Computed values

Within B2GP-PLYP-D3(BJ)//ωB97X-D3(BJ), the process AlH$_{2}$Br(g) + e⁻ → AlHBr(g) + H⁺(g) + 2e⁻ (remark: not checked against measurements) is found to have a thermochemical reaction threshold ΔE(0 K) of 17.02 eV.
Within PBE0-D3(BJ)//ωB97X-D3(BJ), the dissociative attachment of a free electron to C$_{2}$F$_{3}$ (gas phase, products C$_{2}$F$_{2}$⁻ and F) (parent molecule: trifluorovinyl radical) (remark: not checked against measurements) is found to have a thermochemical reaction threshold ΔE(0 K) of 2.73 eV.
the gas-phase dissociative ionization e⁻ + SiF2(SMe) → SiF(SMe) + F⁺ + 2 e⁻ was studied in CCSD(T)//ωB97X-D3(BJ) (remark: not checked against measurements), where its thermochemical reaction threshold ΔE(0 K) equals 21.93 eV.
Within CCSD(T)//ωB97X-D3(BJ), the reaction ScOF(g) + e⁻ → ScF⁺(g) + O(g) + 2e⁻ (remark: not checked against measurements; a large triples correction) is found to have a thermochemical reaction threshold ΔE(0 K) of 13.43 eV.
the gas-phase dissociative ionization e⁻ + LuH → Lu + H⁺ + 2 e⁻ was studied in CCSD(T)//ωB97X-D3(BJ) (remark: not checked against measurements; includes a large, rough spin-orbit shift; an atom's spin-orbit lowering may be too small), where its thermochemical reaction threshold ΔE(0 K) equals 16.76 eV.
Within ωB97M-V//ωB97X-D3(BJ), dissociative electron ionisation of isolated SiH$_{2}$(AsH$_{3}$) (products: SiH$_{2}$, AsH$_{3}$⁺, 2 e⁻) (remark: not checked against measurements) is found to have a thermochemical reaction threshold ΔE(0 K) of 10.43 eV.
Within ωB97M-V//ωB97X-D3(BJ), the gas-phase dissociative electron attachment e⁻ + GaMe2I → GaMe2 + I⁻ (remark: not checked against measurements) is found to have a thermochemical reaction threshold ΔE(0 K) of 0.43 eV.
Within B2GP-PLYP-D3(BJ)//ωB97X-D3(BJ), the gas-phase ion-pair process e⁻ + GeH(SiH$_{3}$) → GeH⁺ + SiH$_{3}$⁻ + e⁻ (remark: not checked against measurements) is found to have a thermochemical reaction threshold ΔE(0 K) of 8.91 eV.
the gas-phase dissociative ionization e⁻ + SnH2(vinyl) → SnH(vinyl)⁺ (rearranged) + H + 2 e⁻ was studied in B2GP-PLYP-D3(BJ)//ωB97X-D3(BJ) (remark: not checked against measurements), where its thermochemical reaction threshold ΔE(0 K) equals 8.33 eV.
Within r2SCAN-D4//ωB97X-D3(BJ), the gas-phase dissociative electron attachment e⁻ + SiCl2(OEt) → SiCl(OEt) + Cl⁻ (remark: not checked against measurements) is found to have a thermochemical reaction threshold ΔE(0 K) of -0.57 eV.
Within CCSD(T)//ωB97X-D3(BJ), dissociative electron attachment to gas-phase WH$_{2}$F$_{3}$ yielding F⁻ and WH$_{2}$F$_{2}$ (remark: not checked against measurements; a ground state's spin is unsure) is found to have a thermochemical reaction threshold ΔE(0 K) of 1.39 eV.
Within B2GP-PLYP-D3(BJ)//ωB97X-D3(BJ), the gas-phase dissociative ionization e⁻ + BFCl → BCl + F⁺ + 2 e⁻ (remark: not checked against measurements) is found to have a thermochemical reaction threshold ΔE(0 K) of 22.84 eV.
the process ICl$_{2}$(g) + e⁻ → ICl(g) + Cl⁺(g) + 2e⁻ was studied in PBE0-D3(BJ)//ωB97X-D3(BJ) (remark: not checked against measurements), where its thermochemical reaction threshold ΔE(0 K) equals 14.07 eV.
Within B2GP-PLYP-D3(BJ)//ωB97X-D3(BJ), the reaction CHFBr$_{2}$(g) + e⁻ → CHBr$_{2}$⁺(g) + F(g) + 2e⁻ (remark: this method's mean absolute error is over its lab check's limit) is found to have a thermochemical reaction threshold ΔE(0 K) of 12.53 eV.
Within PBE0-D3(BJ)//ωB97X-D3(BJ), the gas-phase dissociative electron attachment e⁻ + ZnEt(iPr) → ZnEt + iPr⁻ (remark: not checked against measurements) is found to have a thermochemical reaction threshold ΔE(0 K) of 2.83 eV.
Within ωB97M-V//ωB97X-D3(BJ), the gas-phase dissociative ionization e⁻ + PdCp(allyl) → Pd(allyl) + Cp⁺ + 2 e⁻ (remark: not checked against measurements) is found to have a thermochemical reaction threshold ΔE(0 K) of 11.36 eV.
Within B2GP-PLYP-D3(BJ)//ωB97X-D3(BJ), the electron-induced breakup of a free CH$_{2}$(SiH$_{3}$)$_{2}$ molecule into structurally rearranged SiH$_{3}$CH$_{2}$SiH$_{2}$⁺, a neutral hydrogen atom and 2 outgoing electrons (parent molecule: 1,3-disilapropane) (remark: not checked against measurements) is found to have a thermochemical reaction threshold ΔE(0 K) of 10.42 eV.
the gas-phase dissociative ionization e⁻ + Ni(acac)2 → Ni(acac)⁺ + acac + 2 e⁻ (acac: acetylacetonato) was studied in B2GP-PLYP-D3(BJ)//ωB97X-D3(BJ) (remark: not checked against measurements; a ground state's spin is unsure), where its thermochemical reaction threshold ΔE(0 K) equals 10.96 eV.
the reaction WCl$_{4}$Br(g) + e⁻ → WCl$_{4}$⁺(g) + Br(g) + 2e⁻ was studied in ωB97M-V//ωB97X-D3(BJ) (remark: not checked against measurements), where its thermochemical reaction threshold ΔE(0 K) equals 10.18 eV.
the gas-phase ion-pair formation e⁻ + NbCl4(SMe) → NbCl4⁺ + SMe⁻ + e⁻ was studied in B2GP-PLYP-D3(BJ)//ωB97X-D3(BJ) (remark: not checked against measurements), where its thermochemical reaction threshold ΔE(0 K) equals 8.19 eV.
Within B2GP-PLYP-D3(BJ)//ωB97X-D3(BJ), Ru(CO)$_{3}$⁻ formation from gaseous Ru(CO)$_{3}$(PH$_{3}$) by electron-induced dipolar dissociation with loss of PH$_{3}$⁺ (remark: not checked against measurements) is found to have a thermochemical reaction threshold ΔE(0 K) of 9.47 eV.
the gas-phase dissociative ionization e⁻ + InMe(iBu) → In(iBu) + CH3⁺ + 2 e⁻ was studied in B2GP-PLYP-D3(BJ)//ωB97X-D3(BJ) (remark: not checked against measurements), where its thermochemical reaction threshold ΔE(0 K) equals 10.81 eV.
Within PBE0-D3(BJ)//ωB97X-D3(BJ), the gas-phase dissociative ionization e⁻ + C2F3Br → CFBr + CF2⁺ + 2 e⁻ (parent molecule: bromotrifluoroethylene) is found to have a thermochemical reaction threshold ΔE(0 K) of 15.01 eV.
the formation of the Ru(CO)$_{4}$⁺/I⁻ ion pair in electron collisions with free RuI(CO)$_{4}$ molecules was studied in B2GP-PLYP-D3(BJ)//ωB97X-D3(BJ) (remark: not checked against measurements), where its thermochemical reaction threshold ΔE(0 K) equals 6.71 eV.